PdAgC2 (P6_3/mmc), in the PdAgO2 lattice
functional: hybrid DFT (HSE06)
theoretical band gap: 0.00 eV

Ga2AlP3 (C222_1)
functional: GW (G0W0@r2SCAN)
theoretical band gap: 2.30 eV

8H-zinc sulfide (P6_3mc), at p = 12 GPa
functional: r2SCAN+D4
theoretical band gap: 3.32 eV
expt.: ZnS (8H, P63mc) at ambient pressure: band gap 3.83 eV

MgCdPt2In2 (P-4m2), -1% biaxial strain in the (001) plane
functional: hybrid DFT (HSE06)
theoretical band gap: 0.00 eV

TiPdSi (P-6m2)
functional: DFT (r2SCAN)
theoretical band gap: 0.00 eV

ScTaO4 (scandium tantalate) (C2/m)
functional: DSH
theoretical band gap: 6.70 eV

Sc2NiZn (Amm2)
functional: r2SCAN+rVV10
theoretical band gap: 0.00 eV

ordered In0.5Al0.5Bi (I-42d), in the InGaBi2 lattice
functional: DFT (r2SCAN)
theoretical band gap: 0.00 eV

Y3LuO8 (Cm)
functional: PBEsol0+SOC
theoretical band gap: 6.45 eV

Li2AgPSe2S2 (Fmm2)
functional: DFT (LDA)
theoretical band gap: 1.47 eV

SnHfS2Se2 (P3m1), in the SnPtS2Se2 lattice
functional: TASK
theoretical band gap: 1.23 eV

Ca4N2HI (R-3m)
functional: DFT (r2SCAN)
theoretical band gap: 2.54 eV